* CuCaO2 (space group Cmcm, #63): r2SCAN+U E_f -2.05 eV per atom
* CoPdO3 (space group R-3): r2SCAN+U E_f -0.89 eV per atom
* Zr5Fe4Ru (space group P4/mmm): r²SCAN E_f -0.17 eV per atom
* Au2Sb (space group Cmcm, #63): r²SCAN E_f 0.02 eV per atom
* Yb2NaF7 (space group Cmm2, #35): r²SCAN E_f -3.86 eV per atom
* Cr3Mn3Te8 (space group R-3m, #166): r2SCAN+rVV10 E_f -0.48 eV per atom
* Cu4Ge3SiO12 (space group Pmm2, #25): r2SCAN+rVV10 E_f -1.57 eV per atom
* Y4SiPSe2 (space group P2/m, #10): r²SCAN E_f -1.80 eV per atom
* LiMn2Fe2P4O16 (space group Pm, #6): r2SCAN+U E_f -2.30 eV per atom
* KNa2OsO5 (space group Immm): r²SCAN E_f -1.53 eV per atom
* GdRb3I4Br2 (space group C2, #5): r2SCAN+rVV10 E_f -1.76 eV per atom
* TcRb2Cl5F (space group I4mm, #107): r2SCAN+rVV10 E_f -1.92 eV per atom
* Nb3SeCl7 (space group P3m1, #156): r2SCAN+rVV10 E_f -1.62 eV per atom
* C4H3O2N2I (space group P21, #4): r2SCAN+rVV10 E_f -0.38 eV per atom
* AgMg3Sr2 (space group R-3m, #166): r²SCAN E_f -0.13 eV per atom
* Zr4Cu3SrO12 (space group Im-3, #204): r2SCAN+U E_f -2.84 eV per atom
* Zn2Au4Mn (space group I4/mmm, #139): r²SCAN E_f -0.18 eV per atom
* CaSnO3 (space group Imma): r²SCAN E_f -2.47 eV per atom
* Al3ZnSc12 (space group P4/mmm, #123): r²SCAN E_f -0.22 eV per atom
* SrZn2Si2 (space group P21/m): r²SCAN E_f -0.32 eV per atom
* GaFe8Ti2Mg (space group R3m, #160): r²SCAN E_f -0.08 eV per atom
* Y2Ta4Al3N3 (space group C2/c): r²SCAN E_f -0.94 eV per atom
* BaLi2SiS4 (space group I-42m, #121): r²SCAN E_f -1.60 eV per atom
* Au2CuCa8 (space group Cm, #8): r²SCAN E_f -0.30 eV per atom
* AmCu2La3O8 (space group P4mm, #99): r²SCAN E_f -2.81 eV per atom
* CoCu2F6 (space group P-1, #2): r2SCAN+U E_f -1.95 eV per atom
* AlFeCrW (space group F-43m, #216): r²SCAN E_f 0.05 eV per atom
* Sn2SrTe3 (space group Pmc21, #26): r2SCAN+rVV10 E_f -0.79 eV per atom
* Mg2SrRb3Cl9 (space group P-3m1, #164): r2SCAN+rVV10 E_f -2.40 eV per atom
* KRb2AsO4 (space group I-42m, #121): r²SCAN E_f -1.78 eV per atom
* Sr5Si2P6 (space group Pbam): r2SCAN+rVV10 E_f -1.07 eV per atom
* potassium tetrabromogallate (space group R3c, #161): r2SCAN+rVV10 E_f -1.35 eV per atom